## beta-silicon carbide, +1.6% uniaxial strain along [110]
GFN1-xTB (tight binding) results
average electron effective mass: 0.44 m0
measured: unstrained SiC (zincblende, F-43m): electron mass = 0.31 m_e

## B3 aluminum phosphide, -1% biaxial strain in the (001) plane
PBE results
average electron effective mass: 0.33 m0

## LiZnP in F-43m, at 4 GPa
r²SCAN results
average electron effective mass: 0.31 m0

## NaNCO in R3m, +1% biaxial strain in the (0001) plane
PBEsol results
average electron effective mass: 0.66 m0